Relaxed structures from a DFT study of a neutral N atom on Si's site in clean Si(001)-2×1, strained by −3.0% in its plane

They can include metastable forms and reference structures, such as a clean host or a free molecule. Learned potentials proposed many of the starting structures, and made any amorphous part.

A slab (H32NSi223, net moment 1 μB), relaxed in r2SCAN+rVV10 with the first 64 atoms held:
256
Lattice="14.9135 0 0 0 14.9135 0 0 0 32.5" pbc="T T F"
H 1.111 1.864 6
H 2.618 1.864 6
H 4.839 1.864 6
H 6.346 1.864 6
H 8.568 1.864 6
H 10.074 1.864 6
H 12.296 1.864 6
H 13.803 1.864 6
H 1.111 5.593 6
H 2.618 5.593 6
H 4.839 5.593 6
H 6.346 5.593 6
H 8.568 5.593 6
H 10.074 5.593 6
H 12.296 5.593 6
H 13.803 5.593 6
H 1.111 9.321 6
H 2.618 9.321 6
H 4.839 9.321 6
H 6.346 9.321 6
H 8.568 9.321 6
H 10.074 9.321 6
H 12.296 9.321 6
H 13.803 9.321 6
H 1.111 13.049 6
H 2.618 13.049 6
H 4.839 13.049 6
H 6.346 13.049 6
H 8.568 13.049 6
H 10.074 13.049 6
H 12.296 13.049 6
H 13.803 13.049 6
Si 0 1.864 6.993
Si 3.728 1.864 6.993
Si 7.457 1.864 6.993
Si 11.185 1.864 6.993
Si 0 5.593 6.993
Si 3.728 5.593 6.993
Si 7.457 5.593 6.993
Si 11.185 5.593 6.993
Si 0 9.321 6.993
Si 3.728 9.321 6.993
Si 7.457 9.321 6.993
Si 11.185 9.321 6.993
Si 0 13.049 6.993
Si 3.728 13.049 6.993
Si 7.457 13.049 6.993
Si 11.185 13.049 6.993
Si 0 0 8.38
Si 3.728 0 8.38
Si 7.457 0 8.38
Si 11.185 0 8.38
Si 0 3.728 8.38
Si 3.728 3.728 8.38
Si 7.457 3.728 8.38
Si 11.185 3.728 8.38
Si 0 7.457 8.38
Si 3.728 7.457 8.38
Si 7.457 7.457 8.38
Si 11.185 7.457 8.38
Si 0 11.185 8.38
Si 3.728 11.185 8.38
Si 7.457 11.185 8.38
Si 11.185 11.185 8.38
Si 1.863 0 9.764
Si 5.592 0 9.773
Si 9.322 0 9.763
Si 13.05 0 9.781
Si 1.864 3.729 9.763
Si 5.593 3.729 9.77
Si 9.321 3.729 9.763
Si 13.049 3.729 9.772
Si 1.864 7.457 9.763
Si 5.592 7.457 9.771
Si 9.321 7.457 9.763
Si 13.049 7.457 9.773
Si 1.864 11.184 9.763
Si 5.593 11.185 9.771
Si 9.321 11.184 9.763
Si 13.05 11.184 9.772
Si 1.861 1.866 11.146
Si 9.324 1.866 11.146
Si 1.863 5.593 11.147
Si 9.322 5.593 11.147
Si 1.863 9.32 11.147
Si 9.322 9.32 11.147
Si 1.861 13.048 11.147
Si 9.324 13.048 11.146
Si 5.592 1.866 11.163
Si 13.05 1.872 11.172
Si 5.592 5.592 11.162
Si 13.049 5.593 11.166
Si 5.593 9.321 11.162
Si 13.049 9.321 11.166
Si 5.592 13.047 11.163
Si 13.05 13.042 11.172
Si 3.716 1.867 12.54
Si 7.469 1.865 12.54
Si 0.01 5.593 12.547
Si 3.719 5.593 12.542
Si 7.466 5.593 12.542
Si 11.175 5.593 12.546
Si 0.01 9.32 12.547
Si 3.719 9.321 12.542
Si 7.466 9.32 12.542
Si 11.175 9.321 12.546
Si 3.716 13.047 12.54
Si 7.469 13.048 12.54
Si 0.012 1.875 12.553
Si 11.172 1.874 12.551
Si 0.012 13.038 12.553
Si 11.173 13.04 12.551
Si 0.013 0 13.925
Si 3.713 0.001 13.923
Si 7.478 0 13.925
Si 11.175 0.001 13.925
Si 3.705 3.73 13.931
Si 7.473 3.729 13.93
Si 11.156 3.74 13.948
Si 0.021 7.456 13.937
Si 3.718 7.457 13.93
Si 7.475 7.456 13.931
Si 11.173 7.457 13.935
Si 3.705 11.184 13.931
Si 7.473 11.184 13.929
Si 11.157 11.174 13.948
Si 0.021 3.741 13.951
Si 0.021 11.172 13.951
Si 1.862 0 15.337
Si 5.595 0 15.276
Si 9.329 0 15.34
Si 13.052 0.001 15.288
Si 5.588 3.724 15.278
Si 13.044 3.732 15.297
Si 5.597 7.456 15.29
Si 13.053 7.457 15.293
Si 5.589 11.189 15.278
Si 13.044 11.182 15.297
Si 9.301 3.748 15.373
Si 1.875 3.752 15.376
Si 1.874 7.457 15.354
Si 9.323 7.456 15.353
Si 1.876 11.163 15.377
Si 9.302 11.165 15.373
Si 1.852 1.862 16.739
Si 5.589 1.861 16.653
Si 9.327 1.862 16.742
Si 13.046 1.862 16.669
Si 5.594 5.583 16.657
Si 13.049 5.596 16.674
Si 5.594 9.329 16.656
Si 13.05 9.317 16.674
Si 1.851 13.052 16.739
Si 5.59 13.052 16.653
Si 9.327 13.051 16.74
Si 13.046 13.052 16.668
Si 1.894 5.626 16.791
Si 9.296 5.622 16.785
Si 1.895 9.288 16.792
Si 9.297 9.292 16.785
Si 3.758 1.861 18.071
Si 7.417 1.858 18.073
Si 11.226 1.861 18.1
Si 14.867 1.859 18.099
Si 3.826 5.634 18.147
Si 7.368 5.635 18.14
Si 11.22 5.591 18.101
Si 14.878 5.597 18.1
Si 3.827 9.279 18.148
Si 7.369 9.277 18.138
Si 11.221 9.321 18.101
Si 14.88 9.319 18.1
Si 3.758 13.053 18.07
Si 7.418 13.055 18.072
Si 11.225 13.052 18.1
Si 14.866 13.058 18.098
Si 7.419 3.724 19.45
Si 7.418 11.187 19.447
Si 3.749 0 19.455
Si 7.375 -0.001 19.464
Si 11.228 -0.001 19.495
Si 14.815 0.001 19.502
Si 3.796 3.722 19.456
Si 11.27 3.725 19.49
Si 14.87 3.726 19.48
Si 11.181 7.456 19.481
Si 14.887 7.457 19.485
Si 3.796 11.192 19.455
Si 11.27 11.188 19.489
Si 14.87 11.191 19.479
Si 4.04 7.456 19.621
Si 7.133 7.458 19.616
Si 9.29 -0.001 20.748
Si 1.882 3.727 20.746
Si 9.336 3.723 20.741
Si 1.964 7.455 20.718
Si 9.197 7.456 20.733
Si 1.883 11.19 20.745
Si 9.334 11.184 20.739
Si 1.836 -0.001 20.751
Si 5.552 -0.001 20.932
Si 5.614 3.824 20.92
N 5.578 7.457 20.861
Si 5.613 11.089 20.919
Si 13.012 0.001 21.021
Si 13.08 3.728 20.991
Si 13.024 7.458 20.983
Si 13.081 11.188 20.99
Si 1.851 1.864 22.115
Si 9.301 1.862 22.118
Si 1.856 5.607 22.088
Si 9.332 5.595 22.093
Si 5.577 5.885 22.113
Si 5.582 9.025 22.111
Si 1.855 9.308 22.081
Si 9.334 9.314 22.095
Si 1.852 13.05 22.121
Si 9.299 13.045 22.112
Si 5.577 1.908 22.344
Si 5.574 13.003 22.343
Si 13.043 1.88 22.441
Si 13.062 5.596 22.413
Si 13.061 9.321 22.412
Si 13.045 13.037 22.441
Si 3.706 5.557 23.53
Si 7.478 5.792 23.531
Si 7.479 9.116 23.534
Si 3.702 9.341 23.521
Si 7.503 1.738 23.647
Si 3.642 1.978 23.644
Si 7.503 13.17 23.643
Si 0.113 1.771 23.706
Si 11.053 2.003 23.701
Si 11.081 5.487 23.671
Si 0.123 5.728 23.681
Si 0.124 9.192 23.675
Si 11.083 9.439 23.674
Si 3.645 12.921 23.652
Si 11.049 12.922 23.69
Si 0.111 13.15 23.713
Si 8.309 3.779 24.318
Si 8.31 11.131 24.317
Si 10.155 0.006 24.417
Si 1.054 3.759 24.43
Si 2.724 7.45 24.377
Si 10.145 7.463 24.376
Si 1.057 11.16 24.425
Si 2.759 14.906 24.422
Si 3.308 3.792 25.111
Si 3.31 11.102 25.109
Si 0.563 0.005 25.22
Si 10.496 3.771 25.185
Si 0.549 7.462 25.246
Si 7.936 7.453 25.151
Si 10.495 11.157 25.183
Si 7.944 14.91 25.192

A slab (H32NSi223, net moment 1 μB), relaxed in r2SCAN+rVV10 with the first 64 atoms held:
256
Lattice="14.9135 0 0 0 14.9135 0 0 0 32.5" pbc="T T F"
H 1.111 1.864 6
H 2.618 1.864 6
H 4.839 1.864 6
H 6.346 1.864 6
H 8.568 1.864 6
H 10.074 1.864 6
H 12.296 1.864 6
H 13.803 1.864 6
H 1.111 5.593 6
H 2.618 5.593 6
H 4.839 5.593 6
H 6.346 5.593 6
H 8.568 5.593 6
H 10.074 5.593 6
H 12.296 5.593 6
H 13.803 5.593 6
H 1.111 9.321 6
H 2.618 9.321 6
H 4.839 9.321 6
H 6.346 9.321 6
H 8.568 9.321 6
H 10.074 9.321 6
H 12.296 9.321 6
H 13.803 9.321 6
H 1.111 13.049 6
H 2.618 13.049 6
H 4.839 13.049 6
H 6.346 13.049 6
H 8.568 13.049 6
H 10.074 13.049 6
H 12.296 13.049 6
H 13.803 13.049 6
Si 0 1.864 6.993
Si 3.728 1.864 6.993
Si 7.457 1.864 6.993
Si 11.185 1.864 6.993
Si 0 5.593 6.993
Si 3.728 5.593 6.993
Si 7.457 5.593 6.993
Si 11.185 5.593 6.993
Si 0 9.321 6.993
Si 3.728 9.321 6.993
Si 7.457 9.321 6.993
Si 11.185 9.321 6.993
Si 0 13.049 6.993
Si 3.728 13.049 6.993
Si 7.457 13.049 6.993
Si 11.185 13.049 6.993
Si 0 0 8.38
Si 3.728 0 8.38
Si 7.457 0 8.38
Si 11.185 0 8.38
Si 0 3.728 8.38
Si 3.728 3.728 8.38
Si 7.457 3.728 8.38
Si 11.185 3.728 8.38
Si 0 7.457 8.38
Si 3.728 7.457 8.38
Si 7.457 7.457 8.38
Si 11.185 7.457 8.38
Si 0 11.185 8.38
Si 3.728 11.185 8.38
Si 7.457 11.185 8.38
Si 11.185 11.185 8.38
Si 1.862 0 9.763
Si 5.593 0.002 9.771
Si 9.323 0 9.763
Si 13.049 0.007 9.779
Si 1.864 3.729 9.763
Si 5.592 3.728 9.77
Si 9.321 3.729 9.762
Si 13.049 3.728 9.771
Si 1.864 7.455 9.763
Si 5.593 7.455 9.771
Si 9.322 7.455 9.763
Si 13.05 7.455 9.773
Si 1.863 11.185 9.764
Si 5.592 11.185 9.771
Si 9.321 11.185 9.764
Si 13.049 11.184 9.774
Si 1.861 1.865 11.146
Si 9.325 1.866 11.147
Si 1.862 5.591 11.15
Si 9.322 5.591 11.149
Si 1.863 9.319 11.146
Si 9.323 9.319 11.147
Si 9.326 13.05 11.148
Si 1.858 13.05 11.149
Si 5.593 1.867 11.163
Si 13.049 1.875 11.176
Si 5.592 5.59 11.162
Si 13.049 5.589 11.166
Si 5.593 9.319 11.16
Si 13.049 9.318 11.166
Si 5.592 13.051 11.161
Si 13.049 13.05 11.165
Si 3.716 1.867 12.539
Si 7.47 1.866 12.539
Si 0.008 5.586 12.549
Si 3.719 5.59 12.543
Si 7.466 5.589 12.543
Si 11.176 5.587 12.547
Si 0.01 9.315 12.547
Si 3.72 9.318 12.539
Si 7.466 9.317 12.539
Si 11.176 9.315 12.548
Si 11.178 13.047 12.55
Si 3.717 13.055 12.539
Si 7.468 13.053 12.538
Si 0.015 1.877 12.554
Si 11.172 1.878 12.557
Si 0.004 13.049 12.551
Si 0.008 0.008 13.933
Si 3.709 0.006 13.928
Si 7.47 0.005 13.927
Si 11.169 0.005 13.931
Si 3.713 3.726 13.934
Si 7.481 3.726 13.934
Si 0.01 7.448 13.937
Si 11.166 7.447 13.937
Si 3.711 7.454 13.929
Si 7.466 7.453 13.929
Si 0.013 11.177 13.936
Si 3.713 11.187 13.919
Si 7.481 11.186 13.919
Si 11.177 11.177 13.938
Si 0.033 3.736 13.96
Si 11.161 3.741 13.96
Si 1.859 0.013 15.345
Si 5.589 0.013 15.285
Si 9.319 0.008 15.344
Si 13.044 0.004 15.297
Si 5.597 3.716 15.282
Si 13.055 3.722 15.304
Si 1.863 7.446 15.349
Si 13.044 7.445 15.298
Si 5.588 7.455 15.29
Si 1.871 11.182 15.342
Si 5.598 11.197 15.265
Si 9.322 11.177 15.348
Si 13.053 11.163 15.307
Si 1.891 3.75 15.387
Si 9.305 3.75 15.388
Si 9.311 7.444 15.35
Si 5.592 9.339 16.64
Si 5.595 13.058 16.646
Si 5.596 1.867 16.679
Si 13.041 1.862 16.691
Si 5.591 5.576 16.654
Si 13.056 5.584 16.681
Si 1.857 9.311 16.735
Si 9.319 9.304 16.742
Si 13.041 9.294 16.695
Si 13.056 13.044 16.66
Si 1.862 13.054 16.728
Si 9.328 13.051 16.73
Si 1.868 1.867 16.763
Si 9.324 1.864 16.758
Si 1.909 5.621 16.804
Si 9.275 5.62 16.807
Si 11.216 1.849 18.128
Si 3.774 1.877 18.112
Si 7.424 1.877 18.108
Si 14.873 1.855 18.111
Si 11.218 5.57 18.094
Si 14.89 5.579 18.107
Si 3.769 9.317 18.064
Si 7.409 9.311 18.077
Si 11.202 9.286 18.115
Si 14.883 9.295 18.104
Si 11.231 13.037 18.079
Si 14.881 13.038 18.086
Si 3.766 13.07 18.065
Si 7.423 13.063 18.066
Si 3.841 5.643 18.165
Si 7.338 5.639 18.168
Si 3.765 11.194 19.422
Si 7.38 11.193 19.432
Si 3.779 3.742 19.51
Si 7.368 3.736 19.513
Si 11.206 3.725 19.509
Si 14.836 3.718 19.504
Si 0.035 7.431 19.5
Si 11.183 7.407 19.499
Si 4.065 7.543 19.548
Si 11.224 11.177 19.467
Si 14.832 11.172 19.472
Si 3.815 14.91 19.481
Si 7.432 14.909 19.474
Si 11.275 14.877 19.497
Si 14.877 14.893 19.486
Si 7.12 7.531 19.559
N 5.59 7.787 20.5
Si 9.176 7.397 20.735
Si 1.854 11.183 20.718
Si 9.291 11.195 20.723
Si 1.892 -0.001 20.753
Si 1.848 3.726 20.779
Si 9.282 3.746 20.801
Si 2.037 7.439 20.753
Si 9.35 14.889 20.763
Si 5.564 11.082 20.901
Si 5.57 3.707 21.018
Si 13.017 3.7 20.993
Si 13.073 7.419 20.968
Si 13.02 11.154 20.967
Si 5.635 14.861 20.963
Si 13.087 14.852 20.998
Si 5.588 8.944 21.916
Si 9.339 9.29 22.012
Si 9.332 1.847 22.113
Si 1.881 1.852 22.138
Si 1.853 9.318 22.082
Si 1.874 13.036 22.098
Si 1.903 5.586 22.154
Si 9.264 5.595 22.219
Si 9.32 13.026 22.153
Si 5.609 12.948 22.34
Si 5.602 1.801 22.428
Si 13.058 1.815 22.393
Si 13.045 5.566 22.419
Si 13.045 9.287 22.381
Si 13.057 12.979 22.44
Si 5.628 5.41 22.624
Si 7.474 9.114 23.373
Si 3.751 8.979 23.469
Si 11.055 9.188 23.608
Si 0.107 9.359 23.645
Si 3.667 13.071 23.615
Si 3.644 1.648 23.72
Si 11.098 1.721 23.664
Si 7.591 1.796 23.674
Si 0.1 1.899 23.684
Si 0.092 5.408 23.705
Si 11.093 5.716 23.729
Si 7.505 12.741 23.689
Si 0.136 12.825 23.692
Si 11.087 13.119 23.741
Si 3.626 5.587 23.761
Si 7.546 5.232 23.895
Si 2.915 10.991 24.244
Si 8.458 7.262 24.37
Si 1.022 7.383 24.399
Si 10.077 11.129 24.37
Si 8.46 14.697 24.424
Si 1.009 14.819 24.425
Si 2.701 3.605 24.494
Si 10.24 3.699 24.472
Si 7.828 10.855 25.041
Si 0.489 3.642 25.231
Si 3.225 7.42 25.187
Si 10.631 7.495 25.227
Si 0.737 11.053 25.17
Si 3.212 14.774 25.207
Si 10.648 14.891 25.227
Si 8.08 3.456 25.324

A slab (H32NSi223, net moment 1 μB), relaxed in r2SCAN+rVV10 with the first 64 atoms held:
256
Lattice="14.9135 0 0 0 14.9135 0 0 0 32.5" pbc="T T F"
H 1.111 1.864 6
H 2.618 1.864 6
H 4.839 1.864 6
H 6.346 1.864 6
H 8.568 1.864 6
H 10.074 1.864 6
H 12.296 1.864 6
H 13.803 1.864 6
H 1.111 5.593 6
H 2.618 5.593 6
H 4.839 5.593 6
H 6.346 5.593 6
H 8.568 5.593 6
H 10.074 5.593 6
H 12.296 5.593 6
H 13.803 5.593 6
H 1.111 9.321 6
H 2.618 9.321 6
H 4.839 9.321 6
H 6.346 9.321 6
H 8.568 9.321 6
H 10.074 9.321 6
H 12.296 9.321 6
H 13.803 9.321 6
H 1.111 13.049 6
H 2.618 13.049 6
H 4.839 13.049 6
H 6.346 13.049 6
H 8.568 13.049 6
H 10.074 13.049 6
H 12.296 13.049 6
H 13.803 13.049 6
Si 0 1.864 6.993
Si 3.728 1.864 6.993
Si 7.457 1.864 6.993
Si 11.185 1.864 6.993
Si 0 5.593 6.993
Si 3.728 5.593 6.993
Si 7.457 5.593 6.993
Si 11.185 5.593 6.993
Si 0 9.321 6.993
Si 3.728 9.321 6.993
Si 7.457 9.321 6.993
Si 11.185 9.321 6.993
Si 0 13.049 6.993
Si 3.728 13.049 6.993
Si 7.457 13.049 6.993
Si 11.185 13.049 6.993
Si 0 0 8.38
Si 3.728 0 8.38
Si 7.457 0 8.38
Si 11.185 0 8.38
Si 0 3.728 8.38
Si 3.728 3.728 8.38
Si 7.457 3.728 8.38
Si 11.185 3.728 8.38
Si 0 7.457 8.38
Si 3.728 7.457 8.38
Si 7.457 7.457 8.38
Si 11.185 7.457 8.38
Si 0 11.185 8.38
Si 3.728 11.185 8.38
Si 7.457 11.185 8.38
Si 11.185 11.185 8.38
Si 1.864 0 9.777
Si 5.592 0 9.77
Si 9.321 0 9.765
Si 13.05 0 9.77
Si 1.864 3.729 9.766
Si 5.593 3.729 9.77
Si 9.321 3.728 9.763
Si 13.049 3.729 9.77
Si 1.864 7.457 9.767
Si 5.593 7.457 9.77
Si 9.321 7.457 9.763
Si 13.049 7.457 9.769
Si 1.864 11.185 9.766
Si 5.593 11.184 9.77
Si 9.321 11.185 9.763
Si 13.049 11.184 9.77
Si 9.321 1.866 11.149
Si 9.321 5.593 11.146
Si 9.321 9.321 11.146
Si 9.321 13.047 11.149
Si 1.864 1.873 11.162
Si 5.591 1.865 11.159
Si 13.051 1.865 11.159
Si 1.865 5.592 11.154
Si 5.593 5.593 11.16
Si 13.049 5.594 11.16
Si 1.865 9.321 11.154
Si 5.593 9.32 11.16
Si 13.049 9.32 11.16
Si 1.864 13.04 11.162
Si 5.591 13.048 11.159
Si 13.051 13.048 11.159
Si 7.461 1.865 12.54
Si 11.181 1.865 12.541
Si 0.004 5.593 12.546
Si 3.725 5.593 12.546
Si 7.465 5.593 12.541
Si 11.176 5.594 12.541
Si 0.004 9.32 12.545
Si 3.725 9.321 12.546
Si 7.465 9.32 12.541
Si 11.177 9.321 12.541
Si 7.462 13.048 12.54
Si 11.18 13.049 12.54
Si 0 1.876 12.554
Si 3.729 1.874 12.554
Si 0 13.037 12.554
Si 3.729 13.04 12.554
Si 0.01 0 13.925
Si 3.715 0 13.928
Si 7.465 0 13.925
Si 11.17 0 13.926
Si 7.47 3.729 13.929
Si 11.179 3.73 13.929
Si 0.004 7.457 13.934
Si 3.716 7.457 13.935
Si 7.468 7.457 13.929
Si 11.165 7.457 13.93
Si 7.47 11.184 13.929
Si 11.179 11.184 13.929
Si 3.737 3.741 13.951
Si 14.912 3.743 13.952
Si 3.738 11.173 13.951
Si 14.912 11.171 13.951
Si 1.861 0 15.337
Si 5.59 0 15.289
Si 9.316 0 15.336
Si 13.048 0 15.285
Si 1.869 3.729 15.339
Si 9.325 3.718 15.332
Si 5.62 3.752 15.328
Si 13.03 3.755 15.329
Si 1.859 7.457 15.338
Si 5.596 7.457 15.3
Si 9.314 7.457 15.346
Si 13.037 7.457 15.299
Si 1.869 11.184 15.339
Si 5.62 11.162 15.328
Si 9.325 11.195 15.332
Si 13.03 11.158 15.328
Si 1.866 1.864 16.732
Si 5.598 1.863 16.671
Si 9.322 1.86 16.736
Si 13.052 1.863 16.666
Si 1.863 5.593 16.731
Si 5.628 5.628 16.719
Si 9.318 5.579 16.727
Si 13.01 5.632 16.722
Si 1.862 9.321 16.732
Si 5.628 9.286 16.72
Si 9.318 9.334 16.727
Si 13.01 9.282 16.723
Si 1.866 13.049 16.733
Si 13.052 13.05 16.666
Si 5.599 13.05 16.671
Si 9.322 13.053 16.736
Si 3.764 1.863 18.084
Si 7.427 1.858 18.091
Si 11.224 1.853 18.083
Si 14.883 1.864 18.085
Si 3.762 5.593 18.086
Si 14.877 5.589 18.087
Si 3.762 9.321 18.086
Si 14.877 9.324 18.087
Si 14.883 13.048 18.085
Si 3.764 13.05 18.084
Si 7.427 13.056 18.092
Si 11.224 13.059 18.083
Si 7.482 5.624 18.156
Si 11.152 5.629 18.157
Si 7.482 9.29 18.157
Si 11.151 9.285 18.158
Si 3.81 0 19.471
Si 7.444 0.001 19.486
Si 11.272 -0.001 19.482
Si 14.888 0 19.469
Si 3.762 3.727 19.469
Si 7.383 3.721 19.479
Si 11.221 3.717 19.464
Si 14.839 3.726 19.476
Si 3.834 7.457 19.46
Si 14.835 7.456 19.456
Si 3.762 11.187 19.469
Si 7.384 11.193 19.482
Si 11.22 11.196 19.466
Si 14.838 11.187 19.476
Si 7.691 7.457 19.629
Si 10.966 7.457 19.647
Si 9.306 3.814 20.741
N 9.311 7.456 20.69
Si 9.306 11.1 20.745
Si 1.893 -0.001 20.752
Si 9.367 0.001 20.771
Si 1.844 3.729 20.755
Si 1.879 7.455 20.752
Si 1.844 11.185 20.755
Si 5.699 7.457 20.935
Si 12.988 7.456 20.944
Si 5.624 0 20.955
Si 13.094 -0.001 20.965
Si 5.559 3.729 20.963
Si 13.022 3.729 20.958
Si 5.559 11.185 20.964
Si 13.021 11.183 20.959
Si 9.345 5.88 21.86
Si 9.348 9.034 21.862
Si 1.865 1.863 22.119
Si 9.333 1.918 22.124
Si 1.863 5.593 22.124
Si 1.865 9.318 22.12
Si 9.334 13 22.127
Si 1.865 13.05 22.122
Si 5.582 1.859 22.38
Si 13.052 1.867 22.382
Si 5.564 5.615 22.356
Si 13.064 5.605 22.361
Si 5.566 9.299 22.357
Si 13.064 9.308 22.36
Si 13.053 13.046 22.384
Si 5.581 13.055 22.382
Si 7.591 5.574 23.492
Si 11.046 5.822 23.499
Si 11.049 9.09 23.504
Si 7.592 9.336 23.493
Si 7.545 1.963 23.641
Si 7.543 12.949 23.644
Si 3.635 1.743 23.677
Si 11.106 1.764 23.678
Si 0.092 1.981 23.673
Si 0.086 5.475 23.678
Si 3.634 5.723 23.684
Si 3.634 9.195 23.682
Si 0.089 9.431 23.674
Si 0.092 12.926 23.676
Si 11.107 13.149 23.678
Si 3.635 13.174 23.681
Si 10.214 3.803 24.252
Si 10.223 11.109 24.259
Si 2.745 3.73 24.419
Si 0.986 7.453 24.428
Si 8.531 7.454 24.386
Si 2.744 11.187 24.42
Si 0.985 14.911 24.424
Si 8.426 -0.001 24.452
Si 8.028 3.83 24.987
Si 8.033 11.08 24.984
Si 3.186 0.003 25.217
Si 10.638 0.001 25.196
Si 0.541 3.726 25.207
Si 3.185 7.459 25.227
Si 10.735 7.454 25.2
Si 0.541 11.179 25.207
